Simulation summary

Compound; Space group; experiment; Theory; Result
Ca2Cu2SbAs; No. 187; -; r2SCAN meta-GGA; "ρ_calc 5.164 g/cm³; average nearest-neighbor distance 2.708 angstrom; lattice parameter along the a axis 4.305 angstrom; c 8.093 angstrom; average of the 3 shortest interatomic distances from the Sb site 2.485 angstrom"
HfAuZn2; No. 216; -; r2SCAN meta-GGA; "ρ_calc 12.64 g/cm³; average nearest-neighbor distance 2.785 angstrom; lattice parameter along the a axis 6.432 angstrom; average of the 8 shortest interatomic distances from the Au site 2.785 angstrom"
HgCl3; C2; -; DFT (PBEsol); "ρ_calc 4.056 g/cm³; average nearest-neighbor distance 2.405 angstrom; average of the 2 shortest interatomic distances from the Cl site 2.431 angstrom"
CdTe (cadmium telluride); No. 8; CdTe (F-43m): density = 5.86 g/cm³ (300 K); HSE06 hybrid DFT; "ρ_calc 5.636 g/cm³; average nearest-neighbor distance 2.841 angstrom; mean separation ⟨d⟩ between tellurium and its 4 closest neighbors 2.842 angstrom"
RhIrAl2; No. 225; -; r2SCAN meta-GGA; "ρ_calc 10.88 g/cm³; average nearest-neighbor distance 2.587 angstrom; lattice parameter along the a axis 5.974 angstrom; average of the 8 shortest interatomic distances from the Ir site 2.587 angstrom"
TaCu; No. 63; -; r2SCAN meta-GGA; "ρ_calc 13.72 g/cm³; average nearest-neighbor distance 2.576 angstrom; lattice parameter along the a axis 2.669 angstrom; lattice parameter b 10.54 angstrom; c 4.208 angstrom; average of the 11 shortest interatomic distances from the Cu site 2.696 angstrom"
Pd3AuZn4; P4/mmm; -; r2SCAN meta-GGA; "ρ_calc 11.24 g/cm³; average nearest-neighbor distance 2.651 angstrom; lattice parameter along the a axis 2.916 angstrom; c 13.52 angstrom; average of the 12 shortest interatomic distances from the Pd site 2.729 angstrom"
In4GaPSb4; No. 160; -; r2SCAN meta-GGA; "ρ_calc 5.435 g/cm³; average nearest-neighbor distance 2.699 angstrom; lattice parameter along the a axis 4.485 angstrom; c 55.08 angstrom; average of the 4 shortest interatomic distances from the P site 2.655 angstrom"